Calculated properties

Q: What does PET-OMAD-S (machine-learned potential) give for Sn₂GeTe₃ (P3̄m1) (+2.4% uniaxial strain along [1-100])?
A: The total energy per atom referenced to zero strain is 2.139 meV per atom and the applied uniaxial stress (σ > 0 for tension) is 0.969 GPa.

Q: What does PBE give for MoW₃O₁₂ (Amm2) (-3% uniaxial strain along [100]) (remark: doubtful: it includes the strain energy of another functional's geometry)?
A: The total energy per atom referenced to zero strain is 11.32 meV per atom.

Q: What does PBEsol give for monoclinic HfO₂ (-0.75% biaxial strain in the (001) plane)?
A: The total energy per atom referenced to zero strain is 1.894 meV per atom and the average of the two in-plane principal stresses (tension taken as positive) is -3.357 GPa.

Task: estimate the PET-OMat-S+D3(BJ) (machine-learned potential) result for MoWS₃Se (P3m1) (+2.4% biaxial strain in the (0001) plane).
Answer: total energy per atom referenced to zero strain 15.79 meV per atom and average of the two in-plane principal stresses (tension taken as positive) 5.674 GPa

Q: What does PET-OMat-S (machine-learned potential) give for Ca₃AsSb (Pm3̄m) (+2.4% uniaxial strain along [110])?
A: The total energy per atom referenced to zero strain is 2.700 meV per atom and the applied uniaxial stress (σ > 0 for tension) is 1.123 GPa.

Task: estimate the MACE-MPA-0 (machine-learned potential) result for Li4NbCu3O8 (C2/m) (+4.5% biaxial strain in the (001) plane).
Answer: total energy per atom referenced to zero strain 23.84 meV per atom and average of the two in-plane principal stresses (tension taken as positive) 7.982 GPa

Q: What does rigid-ion Morse (force field) give for Ba₆SiGeO₁₀ (I4̄2m) (+1% biaxial strain in the (110) plane, other dimensions held)?
A: The total energy per atom referenced to zero strain is 1.584 meV per atom and the average of the two in-plane principal stresses (tension taken as positive) is 1.427 GPa.

Task: estimate the PET-OMat-S (machine-learned potential) result for CoAuAs2S2 (P21) (+3% biaxial strain in the (010) plane).
Answer: total energy per atom referenced to zero strain 16.08 meV per atom and average of the two in-plane principal stresses (tension taken as positive) 4.762 GPa

Task: estimate the EAM (force field) result for W7Mo (P-4m2) (+2% uniaxial strain along [110], other dimensions held).
Answer: total energy per atom referenced to zero strain 9.047 meV per atom and applied uniaxial stress (σ > 0 for tension) 8.667 GPa

Task: estimate the MACE-MPA-0 (machine-learned potential) result for Al4P3As (R3m) (+6.75% shear strain between [1-100] and [0001]).
Answer: total energy per atom referenced to zero strain 11.52 meV per atom and shearing stress 2.565 GPa

Q: What does Buckingham (force field) give for TiO₂ (Pnma) (+0.75% shear strain between [100] and [010]) (remark: doubtful: it relaxed to a cell whose proportions differ from the given one's by over 8%)?
A: The total energy per atom referenced to zero strain is 0.075 meV per atom and the shearing stress is 0.145 GPa.

Task: estimate the MACE-MPA-0 (machine-learned potential) result for BiAg₂O₃ (Pc) (+1.12% shear strain between [100] and [010]).
Answer: total energy per atom referenced to zero strain 0.088 meV per atom and shearing stress 0.159 GPa